Computed values

bilayer As was studied in r2SCAN+rVV10 (remark: this method failed a lab check: normal stiffness), where its normal stiffness equals 24.8 GPa/nm. hexagonal YGa$_2$(0001) covered by hexagonal Ru$_7$B$_3$(0001) was studied in r2SCAN+rVV10, where its work of separation equals 3.95 J/m², its shortest distance across equals 2.60 Å and its contact potential equals 0.97 eV.